Calculated properties

PBE0@PBE run on rhombohedral In2GaAlO6 [R3, No. 146] finished: calculated band gap = 4.41 eV
HSE06@PBE run on orthorhombic silicon diselenide, biaxially strained by +1% in the (100) plane finished: calculated band gap = 2.62 eV [experimental value: unstrained SiSe2 (phase not stated): band gap = 2.4 eV]
HSE06+SOC run on trigonal ordered Mg0.5Zn0.5Se [P3m1, No. 156] finished: calculated band gap = 2.48 eV
SCAN run on trigonal tin dioxide [P-3m1, No. 164] finished: calculated band gap = 2.26 eV [experimental value: SnO2 (P42/mnm): band gap = 3.5 eV (n-type electrode)]
PBE+rVV10L run on tetragonal MgLa2O4 [I4/mmm, No. 139] finished: calculated band gap = 2.44 eV
PBE run on monoclinic GeSi2N4 [Pm, No. 6], biaxially strained by -2% in the (001) plane finished: calculated band gap = 3.57 eV
PBE0@PBE run on zinc blende beryllium sulfide finished: calculated band gap = 4.72 eV [experimental value: band gap = 5.5 eV]
PBEsol run on cubic tungsten trisulfide [Pm-3m, No. 221], biaxially strained by +2.4% in the (111) plane finished: calculated band gap = 0.00 eV